Computed values

At the DFT-PBEsol level, transport of a substitutional S atom with an accompanying vacancy on the Ir sublattice along the Σ3 (111)[1-10] symmetric tilt grain boundary of CsCl-prototype IrAl (remark: not checked against measurements) shows a segregation energy from the same defect in bulk IrAl (negative if bound) of -1.48 eV.